Calculations on K3NaO2 (P-3m1) with DFT (r2SCAN) (remark: doubtful: it relaxed to a cell whose proportions differ from the given one's by over 8%) yield an energy of mixing from Na2O and K2O in the P-3m1 structure of 6.894 meV/atom.
With DFT (r2SCAN), we obtain for KNaO (P3m1) (remark: doubtful: it relaxed to a cell whose proportions differ from the given one's by over 8%) an energy of mixing from Na2O and K2O in the P-3m1 structure of -18.16 meV/atom.